Calculated properties

- Y3InO6 [Cmc21]: r²SCAN electric field gradient (EFG) Vzz at indium nuclei -13.8 ×10²¹ V/m², EFG asymmetry parameter η at the In site 0.12, size of the In NMR quadrupolar coupling CQ 257 MHz, position of the highest-frequency peak in the indium NQR spectrum 42.7 MHz
- orthorhombic ScCoB [Pnma]: r²SCAN imaginary part of the interband dielectric function at 0.5 eV 34, imaginary part of the interband dielectric function at 0.75 eV 24, imaginary part of the interband dielectric function at 1 eV 21, imaginary part of the interband dielectric function at 1.25 eV 29, imaginary part of the interband dielectric function at 1.5 eV 30, imaginary part of the interband dielectric function at 2 eV 22